MgBe2As2 (space group P-3m1, No. 164) / r²SCAN / cell volume per atom 15.9 Å3/atom
AgHgCl4 (space group P21/c, No. 14) / r2SCAN+rVV10 / cell volume per atom 25.4 Å3/atom
Y4MnN5 (space group P-1, No. 2) / r²SCAN / cell volume per atom 13.8 Å3/atom
TiSnWO7 (space group P21/c) / r2SCAN+rVV10 / cell volume per atom 11.4 Å3/atom
YPt4In (space group F-43m) / r²SCAN / cell volume per atom 18.2 Å3/atom
Sc2S5 (space group Immm, No. 71) / r2SCAN+rVV10 / cell volume per atom 24.1 Å3/atom
YNiC2 (space group P4/nmm, No. 129) / r²SCAN / cell volume per atom 11.5 Å3/atom
Sr2Th4H13 (space group P4mm, No. 99) / r²SCAN / cell volume per atom 13.2 Å3/atom
In7Ge3 (space group I-4m2, No. 119) / r²SCAN / cell volume per atom 28.2 Å3/atom
Ti2RuO5 (space group Pmn21, No. 31) / r2SCAN+U / cell volume per atom 10.8 Å3/atom
HfTi2O5 (space group P21, No. 4) / r2SCAN+U / cell volume per atom 12.8 Å3/atom
CoSiTe4 (space group P2/c, No. 13) / r2SCAN+rVV10 / cell volume per atom 24.4 Å3/atom